Computed values

rev-vdW-DF2 predicts that CH3CH(CH2)OH on Co(0001) (remark: this method missed its lab check) has a formation energy taking CH4(g), H2O(g) and H2(g) as reference states of 2.09 eV.
HSE06 gives a substitutional N impurity at the O site neighboring an O vacancy defect in zircon-type hafnium silicate (charge 0, spin 1/2, about Cs symmetry, nucleus: Hf with 1 N at 2.11 Å and 7 O at 2.12 to 2.33 Å, 3.54 Å from the atom with the most spin) (remark: this charge is never the stable one) a Voronoi atomic spin population ρ of 0.022 electrons, a s-projected spin magnetization within the atom's PAW sphere of 0.002 electrons, a l = 1 component of the spin population in the atom's PAW sphere of 0.002 electrons and an integrated d spin density inside the atomic PAW sphere of 0.019 electrons.
r2SCAN-D4//ωB97X-D3(BJ) predicts that the gas-phase dissociative electron attachment e⁻ + CuF(dmap) → Cu(dmap) + F⁻ (dmap: 1-dimethylamino-2-propoxo) (remark: not checked against measurements) has a 0 K thermochemical threshold energy of 1.60 eV.
ωB97X-D3(BJ) gives gaseous MoCpI(CO)2 a total dipole moment of 4.91 D.
r2SCAN-D4//ωB97X-D3(BJ) predicts that the dissociative (e,2e) reaction of gas-phase NbF2 leading to neutral NbF and the F⁺ ion (remark: not checked against measurements) has a 0 K thermochemical threshold energy of 24.10 eV.
B2GP-PLYP-D3(BJ)//ωB97X-D3(BJ) predicts that gaseous GaH2(NH3) (name: amminedihydridogallium) (remark: not checked against measurements) has a vertical ionization energy of 6.55 eV, an adiabatic IE of 5.52 eV, an EA (adiabatic, anion made up of loosely associated fragments) of 0.62 eV and a vertical detachment energy of the anion (weakly bound fragments) of 1.69 eV.
transition-state theory with Eckart tunneling on ωB97M-V//ωB97X-D3(BJ) predicts that the gas-phase ligand exchange Rh(acac)(cod) + AlH3 → RhH(cod) + AlH2(acac) (acac: acetylacetonate, cod: 1,5-cyclooctadiene) (remark: not checked against measurements; in ωB97M-V at 300 °C it's limited by collisions, so only an upper bound; a lower saddle may exist; overstated, as the saddle lies below the reactants; the pair may be trapped as a complex) has a log10 of the high-pressure-limit rate constant (cm³ molecule⁻¹ s⁻¹) at 100 °C of -9.4, a log10 of the high-pressure-limit rate constant (cm³ molecule⁻¹ s⁻¹) at 200 °C of -9.3, a log10 of the high-pressure-limit rate constant (cm³ molecule⁻¹ s⁻¹) at 300 °C of -9.3 and a log10 of the high-pressure-limit rate constant (cm³ molecule⁻¹ s⁻¹) at 400 °C of -9.2.
HSE06 on r2SCAN geometries predicts that a Zn atom (neighbours O at 1.92, 1.94, 2.03 and 2.14 Å; H at 1.83 Å; nearest metal Zn at 2.79 Å; 1.83 Å from the defect) at interstitial H (charge 0; as H on metal; nearest metals Zn at 1.7 Å, Zn at 1.8 Å, Zn at 1.9 Å, Zn at 2.8 Å and Zn at 3.5 Å) in amorphous Ga-Zn oxide (Ga:Zn = 1:2) (remark: a learned potential made the glass; the structure isn't a minimum in HSE06; the isotropic part lacks core polarization; this form is never the stable one in HSE06) has a Fermi contact term a_iso for ⁶⁷Zn of -14.7 MHz, a smallest-magnitude ⁶⁷Zn A-tensor principal component of -6.2 MHz, a principal ⁶⁷Zn HFCC (middle in magnitude) of -16.0 MHz and a largest-magnitude ⁶⁷Zn A-tensor principal component of -21.9 MHz.
PBEsol ΔSCF on r2SCAN+rVV10 geometries predicts that a C atom (bonded to 2 H, C and S) of intact adsorbed BuSH on clean Mo(110) (adsorbed at an areal density of 0.89/nm²) (remark: not checked against measurements; at best metastable, as a reacted form is lower) has a core-level C 1s binding-energy shift (relative to C bonded to 2 H, C and S in gaseous BuSH, after adding the adsorbate-free surface's work function) of -1.50 eV.
rev-vdW-DF2 predicts that the reaction Ti(CH3NCH2)(N(CH3)2)2(Cp)* → Ti(N(CH3)2)2(Cp)* + CH3NCH2* on N/Ti-terminated TiN(100) (remark: this method missed its lab check) has an activation barrier relative to the adsorbed reactant of 1.55 eV.
RPBE//rev-vdW-DF2 predicts that ligand loss from adsorbed Al(N(CH3)2) yielding one Al adatom and adsorbed N(CH3)2 on Al-terminated Al3Ti(110) has an activation barrier relative to the adsorbed reactant of 0.54 eV.
transition-state theory on ωB97M-V//r2SCAN+rVV10 gives Mo(CO)6 adsorbed on amorphous Si3N4 with 4.3 NH2 and 4.3 NH per nm² (1.16 nm² cell, gas at 10 Pa) (remark: not checked against measurements; one patch of a glass that a learned potential made; the slab has a lower form) a log₁₀ of the equilibrium fractional surface coverage of the undissociated molecule at 250 °C, reactions excluded of -7.9.
RPBE//rev-vdW-DF2 gives *CH3CH2OH + *Cl → *CH3CH2O + *HCl on W(110) (remark: a lower path, on which other bonds change too, may exist) an E_act vs. separately adsorbed reactants of 1.23 eV.
GGA-PBEsol predicts that polar orthorhombic (Pca21) HfO2 with Fe on 18.8% of the cation sites and compensating vacancies on 4.69% of the O sites (stress-free, one quasi-random Hf26Fe6O61 cell, single domain, axis 1 the long one and 3 along the polarization as counted from fluorite) (remark: not checked against measurements; the gap is narrow, which makes responses unsure) has a piezoelectric charge constant d33 of -2.8 pm/V, a piezoelectric charge constant d31 of -4.2 pm/V, a piezoelectric charge constant d32 of -2.4 pm/V, a piezoelectric charge constant d15 of -1.5 pm/V, a piezoelectric charge constant d24 of 9.4 pm/V and a piezoelectric strain coefficient d33,f of a laterally clamped film, along c of -4.49 pm/V.
HSE06 gives Ge on Be's site in wurtzite BeO (P63mc) (charge +2) an on-site IFC of Ge (softest axis) of 39.7 eV/Å², a Ge self-force constant in the principal direction of intermediate stiffness of 45.7 eV/Å² and an on-site IFC of Ge (stiffest axis) of 45.7 eV/Å².
r²SCAN predicts that a substitutional Al impurity at the Si site neighboring a substitutional S impurity at the O site in low quartz (silica) (charge -1, atom: Al with 3 O at 1.71 to 1.73 Å and 1 S at 2.21 Å, part of the defect) has an Al Bader charge q (ground state) of 2.46 e.
RPBE//rev-vdW-DF2 predicts that HCOOH* + Cl* → HCOO* + HCl* on Rh(111) predosed to 6.0 Cl per nm² (surface cell area 1.01 nm²) (remark: not checked against measurements) has an energy of reaction with all species adsorbed separately of 0.51 eV.
r²SCAN gives an O atom (bonded to 1 In, 1 Ga and 1 Zn; 3.20 Å from the defect) at an O vacancy holding one H (charge +1; as H on metal; the missing O was bonded to 1 Ga and 3 Zn; nearest metals Ga at 1.7 Å, Zn at 2.0 Å, Zn at 2.3 Å, Zn at 2.6 Å and Ga at 3.8 Å) in low-density a-InGaZnO4 (ρ = 4.75 g/cm³) (remark: such values missed their lab check; a learned potential made the glass) a ¹⁷O quadrupolar coupling constant C_Q of 4.27 MHz and a quadrupole asymmetry parameter η of 0.47.
r2SCAN+rVV10 gives the reaction O-H* + Hf(MeCp)2Me(OMe) → O-Hf(MeCp)2Me* + MeOH (Hf(MeCp)2Me(OMe) = methoxo(methyl)bis(methylcyclopentadienyl)hafnium) on a-HfO2 slab with 6.7 surface OH per nm² (1.19 nm² supercell) (remark: this method missed its lab check on barriers; a lower path may exist; one patch of a glass that a learned potential made) a reaction barrier from the adsorbed state of 0.85 eV and an apparent barrier (transition state vs. separated reactants) of -0.71 eV.
HSE06 predicts that Mo substituting for Pt in free-standing monolayer 1T-PtSe2 has a ground-state charge for electron chemical potential at midgap of 0.00 e, a most positive thermodynamically stable charge of 1 e and a most negative thermodynamically stable charge of -1 e.
rev-vdW-DF2//r2SCAN+rVV10 gives the etch step *TaCl3 + *Cl → TaCl4(g) (the Ta is an adatom, and takes Cl from the terrace) on (110) surface of tantalum carrying 4.9 Cl per nm² on the terrace (1.23 nm² surface cell) (remark: not checked against measurements; a higher saddle may lie on the way; the open-shell product is less sure) an overall barrier including desorption (largest rise from any state to a later one) of 4.35 eV.
r2SCAN with HSE06 band edges gives a substitutional Ni impurity at the Si site in 3C-silicon carbide (F-43m) (remark: such peaks were too low in GaN; this method missed its lab check on levels) an emission maximum assuming radiative electron capture by a center of charge +1 of 1.06 eV.
rev-vdW-DF2 predicts that the reaction Mo(HI)N* → MoN* + HI* on Mo/N-terminated β-Mo2N(001) (remark: this method missed its lab check) has an activation barrier relative to the adsorbed reactant of 0.36 eV.
r²SCAN gives the Rh vacancy on Si-terminated B20 RhSi(111) (ideal cut, lowest-energy termination) (remark: not checked against measurements; a lower path may exist; this ideal face wouldn't be stable in equilibrium) an attempt frequency ν0 from Vineyard's formula of 870 THz and a modulus of the imaginary vibrational frequency at the saddle point of 2.4 THz.
rev-vdW-DF2 predicts that iPr-amd adsorbed on Ni/Si-terminated NiSi(010) (axes b < a < c) (iPr-amd: N,N'-diisopropylacetamidinate) has a net QTAIM charge on the adsorbate of -0.91 e, a work function change upon adsorption at one adsorbate per 1.73 nm² of -1.09 eV and an ω_max of the adsorbate (harmonic) of 3129 cm⁻¹.
rev-vdW-DF2 predicts that TiCpCl2 adsorbed on Si-terminated C54-TiSi2(111) (remark: this method missed its lab check) has an energy of formation from Ti(s), CH4(g), HCl(g) and H2(g) of 1.27 eV.
rev-vdW-DF2 on r2SCAN+rVV10 geometries predicts that the reaction Si-O + H2 → Si-H + H-O of one molecule with one Si-O bond in Si28B6P4O75 model of BPSG with three B and two P for every 14 Si (one bond chosen as representative, 1.61 Å long, coordination 4 O at the attacked Si and 2 Si at the leaving O, angle at that O 137°) (remark: barely checked against measurements; the glass is a bond-switching model; probably about 0.2 eV too low, to judge by coupled cluster on molecules) has a ΔE‡ (relative to the separated gas molecule and glass) of 2.67 eV and an activation energy relative to the molecule's lowest-energy state next to the bond of 2.63 eV.
r2SCAN with HSE06 band edges gives an interstitial Cr atom in rutile titanium dioxide (P42/mnm) (dopant-favourable growth limit, μ_Cr − μ_Cr(elemental) = -0.58 eV) (remark: a lower state may be missing; an unsure finite-size correction; not checked against measurements) a formation energy at the VBM for charge state +6 of -11.29 eV.
GGA-PBEsol gives the band of the Si-H stretch of SiH bonded to three Si (one mode per cell) at the reacting site after the step SiH4(g) → SiH3* + H* (at two bonded surface atoms (bare Si and bare Si)) on (110)-oriented silicon with hydrogen surface termination outside the reaction site (cell area 1.3 nm²) (remark: the product may have lower forms) an average length of the bonds undergoing the stretching vibration of 1.510 Å.
PBE0-D3(BJ)//ωB97X-D3(BJ) predicts that the gas-phase dissociative electron attachment e⁻ + InMe(dmae) → InMe + dmae⁻ (dmae: 2-dimethylaminoethoxo) (remark: not checked against measurements) has a 0 K thermochemical threshold energy of 0.66 eV.
vdW-DF2 gives Hf(NMe2)4 adsorbed on bare Al(111) (coverage 0.91 per nm², intact) (remark: the same calculation in r2SCAN+rVV10 missed its lab check; may include a relaxation of the slab itself) an adsorption energy (negative if bound) of -1.10 eV.
HISS predicts that V_O in amorphous In-Ga-Zn-O (In:Ga:Zn = 1:3:6 at. ratio) (sample #2 (154 atoms), Fermi level at the CBM, relative to ½O2) (remark: a learned potential made the glass; not checked against measurements) has a lowest defect formation energy over all sites, charge state 0 of 3.02 eV.